Simulation summary

formula & symmetry & method & result & measured \\
\hline
LiMo$_2$N$_3$ & P6$_3$/mmc & r²SCAN & ρ 6.96 g/cm^3; energy above the convex hull of competing phases -101 meV per atom; crystal binding energy relative to isolated atoms 5.29 eV/atom; density of states at the Fermi energy 0.21 per eV per atom & - \\
MoFe$_5$Al$_2$ & R$\bar{3}$m & revTPSS & ρ 7.70 g/cm^3; density of states at the Fermi energy 0.50 per eV per atom & - \\
Sr$_4$Ga$_4$Al$_3$Ge$_{16}$ & P$\bar{4}$3n & r²SCAN & ρ 5.03 g/cm^3; crystal binding energy relative to isolated atoms 3.69 eV/atom; density of states at the Fermi energy 0.171 per eV per atom & - \\
Bi$_2$O$_2$Te & P$\bar{3}$m1 & r²SCAN & ρ 9.08 g/cm^3; energy above the convex hull of competing phases 110 meV per atom; crystal binding energy relative to isolated atoms 3.35 eV/atom & - \\
BP$_4$O$_7$N$_3$ & Cc & r²SCAN & ρ 2.72 g/cm^3; energy above the convex hull of competing phases 16 meV per atom; crystal binding energy relative to isolated atoms 5.35 eV/atom & - \\
Pb$_5$InTe$_4$ & I4/mmm & r2SCAN+rVV10 & ρ 8.28 g/cm^3; energy above the convex hull of competing phases 80 meV per atom; crystal binding energy relative to isolated atoms 3.13 eV/atom; density of states at the Fermi energy 0.35 per eV per atom & - \\
TiNbRu$_2$ & Fm$\bar{3}$m & GGA-PBEsol & ρ 9.60 g/cm^3; energy above the convex hull of competing phases 42 meV per atom; density of states at the Fermi energy 0.94 per eV per atom & - \\
CsK$_2$Fe$_8$Te$_8$ & Cm & r²SCAN & ρ 5.17 g/cm^3; crystal binding energy relative to isolated atoms 3.45 eV/atom; density of states at the Fermi energy 0.34 per eV per atom & - \\
TiW2Tc & F-43m & r²SCAN & ρ 13.90 g/cm^3; energy above the convex hull of competing phases 75 meV per atom; crystal binding energy relative to isolated atoms 6.95 eV/atom; density of states at the Fermi energy 0.47 per eV per atom & - \\
MgPo$_2$ & Pnnm & r²SCAN & ρ 7.25 g/cm^3; energy above the convex hull of competing phases 69 meV per atom; crystal binding energy relative to isolated atoms 2.48 eV/atom & - \\
ZnTiO$_3$ & C2/m & r²SCAN & ρ 4.84 g/cm^3; energy above the convex hull of competing phases 51 meV per atom; crystal binding energy relative to isolated atoms 5.55 eV/atom & ZnTiO3 (R-3): density = 5.16 g/cm³ \\
Ca$_3$WO$_6$ & Pc & r2SCAN+U & ρ 5.07 g/cm^3; energy above the convex hull of competing phases 25 meV per atom & - \\